{"formula": "Rh(111) (clean surface)", "case": "surface Rh atom (bonded to 9 Rh, and to O of the adsorbate; 0.1 Å above the adsorbate-free surface's top heavy atom; one of 2 alike) beside intact adsorbed MoO2Cl2, surface concentration Γ = 1.01 nm⁻²", "xc": "RPBE ΔSCF on r2SCAN+rVV10 geometries", "remark": "its lab check passed, but had no case like this; at best metastable, as a reacted form is lower", "Rh 3d5/2 core-level binding energy relative to E_F (calibrated against one experimental peak) [eV]": 307.09, "ΔBE(Rh 3d5/2) vs. the substrate peak [eV]": -0.13}